{"compound": "Nb2RuB2H", "space_group": "P4/mbm", "method": "r2SCAN", "formation energy [eV per atom]": -0.5}
{"compound": "La2PtAs", "space_group": "I41/amd", "method": "r2SCAN", "B0 [GPa]": 73}
{"compound": "elpasolite Cs2NaYCl6", "method": "r2SCAN+rVV10", "crystallographic density Dx [g/cm^3]": 3.25, "energy above the convex hull of competing phases [meV per atom]": -30, "cohesive energy Ec [eV per atom]": 4.03}
{"compound": "chromium nitride CrN", "space_group": "P63/mmc, hexagonal", "method": "r2SCAN", "magnetic moment [μB/atom]": 0.0}